formula; case; functional; remark; ΔE_seg from a substitutional site in bulk CoSi2 (negative = attractive) [eV]
zinc substituting for cobalt at the coincidence interface between Si-terminated CoSi2(111) and β-Si3N4(0001); solute occupying the most compressed Co site, one per 0.49 nm², surface cells matched 4:1, rotated by 0°, Si3N4 strained -1.2% and -1.2%; r2SCAN meta-GGA; "not checked against measurements; an idealized interface, with no sites tried inside the Si3N4; depends on the coverage, as the cell is narrow"; 0.21
CoSi2(111)/wurtzite AlN(000-1) coincidence interface with Si and N terminations respectively, Mn on a Si site; substitutional on Si (0.8 Å from the interface plane, one solute per 1.10 nm²), 9:13 commensurate cells, misorientation 13.9°, AlN strains 0.7% and 0.7%; r2SCAN meta-GGA; "not checked against measurements; an idealized interface, with no sites tried inside the AlN"; -1.27